Calculated properties

RPBE//r2SCAN+rVV10 predicts that the reaction Sc* + F* + HNMe2(g) → Sc(NMe2)* + HF(g) at a top Sc atom (originally bonded to 6 F) on ScF3(100) at its sixfold site (1.62 nm² cell) (remark: not checked against measurements) has a reaction energy of the ligand's uptake of 1.74 eV. HSE06-D3(BJ)//r2SCAN+rVV10 gives the reaction In* + F* + NH3(g) → In(NH2)* + HF(g) at a top In atom (originally bonded to 3 O and 3 F) on fluorinated In₂O₃(111) surface of the bixbyite phase at a F coverage of 3.4 nm⁻² (surface area of 1.78 nm² per cell) (remark: not checked against measurements) a reaction energy of the ligand's uptake of 0.44 eV. HSE06-D3(BJ)//r2SCAN+rVV10 gives the reaction Hf(NMe2)* + F* + Ga(NMe2)3(g) → Hf(NMe2)2* + GaF(NMe2)2(g) at a top Hf atom (originally bonded to 6 F) on HfF₄(1̄11) facet (surface area of 1.78 nm² per cell) (remark: not checked against measurements; a state may be metastable) a reaction energy of the ligand's uptake of 0.17 eV. rev-vdW-DF2//r2SCAN+rVV10 gives the reaction Ga(acac)* + F* + Sn(acac)2(g) → Ga(acac)2* + SnF(acac)(g) at a top Ga atom (originally bonded to 6 F) on six-coordinated surface site of GaF₃(011̄2) (surface area of 2.01 nm² per cell) (remark: not checked against measurements; a state may be metastable) a reaction energy of the ligand's uptake of -0.44 eV.